Within PBE0-D3(BJ), the gas-phase reaction Ru(dmap)3 → Ru(dmap)2 + dmap (dmap: 1-dimethylamino-2-propoxo) is found to have a d_reactant(Ru-O), leaving ligand of 2.022 Å, a d_reactant(Ru-N), leaving ligand of 2.300 Å, a Wiberg-Mayer bond order to the leaving group (total) of 0.79, a sum of Bader atomic charges over the leaving ligand in the reactant of -0.55 e and an electronic dissociation energy to frozen fragments of 478 kJ mol⁻¹.
Within PBE0-D3(BJ), the gas-phase reaction Ru(tfac)2 → Ru(tfac) + tfac (tfac: trifluoroacetylacetonato) is found to have a d_reactant(Ru-O), leaving ligand of 1.997 Å, a Wiberg-Mayer bond order to the leaving group (total) of 0.90, a sum of Bader atomic charges over the leaving ligand in the reactant of -0.65 e and an electronic dissociation energy to frozen fragments of 521 kJ mol⁻¹.